DFT results

Q: What does r2SCAN give for a niobium-on-tantalum substitution in Ta2Ru5As in Pbam, No. 55 (1 in 8)?
A: The lattice constant a is 5.422 Å, the lattice constant b is 10.62 Å, the lattice constant c is 4.040 Å, the mean distance from the doped site to its 12 nearest neighbours is 2.771 Å and the change in volume per atom is 0.012 %.

Task: estimate the r2SCAN result for Rb2FeI4 in P21.
Answer: lattice constant a 7.789 Å, lattice constant b 8.295 Å and lattice constant c 10.34 Å